DFT results

## Co substituting for Si at the Σ5 (310)[001] symmetric tilt grain boundary in fluorite CoSi2, 1.12 at/nm² of solute
r2SCAN results
remark: a lower structure may exist
smallest distance between an cobalt atom and any silicon atom: 2.26 angstrom
closest Co-Co approach: 2.51 angstrom
Bader charge on the cobalt solute: -0.34 e
normal expansion relative to the clean grain boundary: -0.04 angstrom

## Co_Ni substitutional defect at the (110) twin boundary of MnP-type NiSi, 2.94 at/nm² of solute
r2SCAN results
remark: the solute's site lies off the boundary plane
smallest distance between an cobalt atom and any silicon atom: 2.25 angstrom
smallest distance between an cobalt atom and any nickel atom: 2.61 angstrom
Bader charge on the cobalt solute: -0.68 e
normal expansion relative to the clean grain boundary: -0.04 angstrom

## substitutional Co on the Mo site at the (112)[1-10] symmetric tilt grain boundary of C11b MoSi2, 1.22 at/nm² of solute
r2SCAN results
smallest distance between an cobalt atom and any silicon atom: 2.33 angstrom
Bader charge on the cobalt solute: -0.33 e
normal expansion relative to the clean grain boundary: -0.02 angstrom